First-principles data

With transition-state theory on ωB97M-V//r²SCAN+rVV10 (no better than guessing on published processes), we obtain for the initial uptake of MoO2Cl2 after the inhibitor butanethiol (100 Pa; a layer with a one-molecule gap in each cell wherever it stays) on native tungsten oxide, modeled as amorphous WO3 with 4.1 OH groups per nm², relative to amorphous HfO2 with 6.7 OH groups per nm² (10 Pa precursor partial pressure) (remark: r2SCAN+rVV10 missed its lab check on sticking probabilities; first steps on ideal surfaces, not a film's selectivity; one patch of a glass that a learned potential made; the limits are for a further step that takes 1 s or no time; this approach missed its lab check on selectivity; uptake on oxidised W is rough) a log₁₀ of uptake rate on oxidized W over HfO2 (lower limit, 250 °C) of -3.0 and an upper limit of log10 of the uptake rate on oxidized W over that on HfO2 at 250 °C of -1.9.